Computed values

* amorphous Al51Hf29Ti20 oxide: r²SCAN with HSE06's shift (remark: a learned potential made the glass) calculated optical gap E_opt from Tauc extrapolation 4.414 eV, refractive index at 633 nm 1.961
* amorphous Hf62Sr38 oxynitride with 20% N: r²SCAN+rVV10 (remark: a learned potential made the glass) mass density ρ_m 7.48 g/cm³
* Al2O3-SiO2-TiO2 glass (30.2 mol% SiO2 and 11.1 mol% TiO2, balance Al2O3): r²SCAN (remark: a learned potential made the glass) energy of formation -3.070 eV atom⁻¹
* B31Fe61Zr8 glass: r²SCAN (remark: a learned potential made the glass) harmonic c_V at 500 K 0.515 J/(g K), harmonic c_V at 600 K 0.526 J/(g K)
* La2O3-SrO-ZrO2 glass (30 mol% ZrO2 and 25 mol% La2O3, balance SrO): r²SCAN+rVV10 (remark: a learned potential made the glass) mean Z*_La 4.00 e, mean Z*_O -2.49 e, mean Z*_Sr 2.48 e, mean Z*_Zr 4.57 e
* In0.1429Ga0.1429Zn0.1429O0.5714 glass, Ca-on-Zn substitution: HSE06 (remark: this method failed its lab check; a learned potential made the glass; the carrier often lies away from the defect) σ[ε(+1/0)] over sites, level referenced to the VBM 0.25 eV
* amorphous GeO2, interstitial O, mean over sites: HSE06 (remark: this method missed its lab check; a learned potential made the glass) +1 → 0 charge transition level above the valence band top, atoms fixed in the relaxed structure of charge state +1 3.93 eV, vertical charge transition level below the CBM, charge +1 to 0 1.30 eV, -1 → 0 charge transition level above the valence band top, atoms fixed in the relaxed structure of charge state -1 0.51 eV, vertical charge transition level below the CBM, charge -1 to 0 4.72 eV, -2 → -1 charge transition level above the valence band top, atoms fixed in the relaxed structure of charge state -2 1.39 eV, vertical charge transition level below the CBM, charge -2 to -1 3.82 eV
* As12S12Sb25Se51 glass: r²SCAN+rVV10 (remark: a learned potential made the glass) dens. 4.745 g/cm³, Young's modulus of elasticity 19.007 GPa, average bond length 2.540 Å, formation energy E_f -0.119 eV atom⁻¹
* Ge8S68Sb24 glass: r²SCAN+rVV10 (remark: a learned potential made the glass) optical dielectric constant 6.93, static relative permittivity 14.6
* Al2O3/Y2O3-doped SiO2 glass (12.5 mol% Al2O3 and 6.5 mol% Y2O3): r²SCAN+rVV10 (remark: a learned potential made the glass) Cahill-Pohl lower limit to the thermal conductivity at room temperature 1.1 W m-1 K-1, κ_min (Cahill-Pohl, high-T limit) 1.2 W m-1 K-1, longitudinal sound velocity 5.97 km/s, transverse speed of sound 3.45 km/s
* Si0.75Al0.13Y0.12OxNy glass (N/(N+O) = 0.37): r²SCAN (remark: a learned potential made the glass) static relative permittivity 7.807
* Ni39W61 glass: r²SCAN (remark: a learned potential made the glass; some cells are partly ordered) mass density ρ_m 16.0 g/cm³
* amorphous Al78Ta14Zr8 oxide: r²SCAN+rVV10 (remark: a learned potential made the glass; this method failed its lab check; its conductivities tend to be low) κ_AF at 100 K 0.449 W m-1 K-1, κ_AF at 150 K 0.703 W m-1 K-1, κ_AF at 200 K 0.901 W m-1 K-1, κ_AF at 250 K 1.05 W m-1 K-1, κ_AF at 400 K 1.30 W m-1 K-1, κ_AF at 500 K 1.38 W m-1 K-1
* ZnO-In2O3-SnO2-WO3 glass (27.9 mol% SnO2, 16.3 mol% In2O3 and 8.1 mol% WO3, balance ZnO): r²SCAN+rVV10 (remark: a learned potential made the glass) mean Z*_In 3.30 e, mean Z*_O -2.07 e, mean Z*_Sn 3.98 e, mean Z*_W 5.41 e, mean Z*_Zn 2.18 e
* Hf0.85Al0.15OxNy glass (N/(N+O) = 0.22): r²SCAN+rVV10 (remark: a learned potential made the glass; this method failed its lab check; its conductivities tend to be low) κ_AF at 100 K 0.391 W m-1 K-1, κ_AF at 150 K 0.541 W m-1 K-1, κ_AF at 200 K 0.660 W m-1 K-1, κ_AF at 250 K 0.749 W m-1 K-1, κ_AF at 400 K 0.898 W m-1 K-1, κ_AF at 500 K 0.946 W m-1 K-1
* B24Co70Fe6 glass: r²SCAN (remark: a learned potential made the glass) mass density ρ_m 8.17 g/cm³
* B16Fe56P12Si16 glass: r²SCAN (remark: a learned potential made the glass) harmonic c_V at 500 K 0.565 J/(g K), harmonic c_V at 600 K 0.577 J/(g K)
* Si0.69Al0.25Sc0.06OxNy glass (N/(N+O) = 0.37): r²SCAN (remark: a learned potential made the glass) energy of formation -2.228 eV atom⁻¹
* Ge40Se15Te45 glass: r²SCAN+rVV10 (remark: a learned potential made the glass; this method failed its lab check; its conductivities tend to be low) κ_AF at 600 K 0.149 W m-1 K-1
* amorphous Si88H12 at 2.258 g/cm³: r²SCAN+rVV10 (remark: a learned potential made the glass) Cahill-Pohl lower limit to the thermal conductivity at room temperature 1.1 W m-1 K-1, κ_min (Cahill-Pohl, high-T limit) 1.3 W m-1 K-1, longitudinal sound velocity 7.53 km/s, transverse speed of sound 4.28 km/s
* SiO2-B2O3-SrO glass (19 mol% B2O3 and 7.1 mol% SrO, balance SiO2): r²SCAN (remark: a learned potential made the glass) static relative permittivity 4.393
* As17Sb27Se6Te50 glass: r²SCAN+rVV10 (remark: a learned potential made the glass) harmonic c_V at 500 K 0.216 J/(g K), harmonic c_V at 600 K 0.217 J/(g K)
* amorphous Sn56In20Si15Ga9 oxide: r²SCAN+rVV10 (remark: a learned potential made the glass; this method failed its lab check; its conductivities tend to be low) κ_AF at 100 K 0.411 W m-1 K-1, κ_AF at 150 K 0.543 W m-1 K-1, κ_AF at 200 K 0.633 W m-1 K-1, κ_AF at 250 K 0.695 W m-1 K-1, κ_AF at 400 K 0.793 W m-1 K-1, κ_AF at 500 K 0.823 W m-1 K-1
* S32Si29Te39 glass: r²SCAN+rVV10 (remark: a learned potential made the glass; this method failed its lab check; its conductivities tend to be low) κ_AF at 100 K 0.103 W m-1 K-1, κ_AF at 150 K 0.111 W m-1 K-1, κ_AF at 200 K 0.116 W m-1 K-1, κ_AF at 250 K 0.119 W m-1 K-1, κ_AF at 400 K 0.124 W m-1 K-1, κ_AF at 500 K 0.125 W m-1 K-1